InMoHf2 (P4/mmm) by r2SCAN meta-GGA → elastic modulus C13 100.1 GPa, elastic modulus C33 167.0 GPa, elastic modulus C44 66.99 GPa, Poisson's ratio νH in the Hill approximation 0.302, isotropic aggregate VP 4.255 km/s, polycrystalline shear wave velocity 2.265 km/s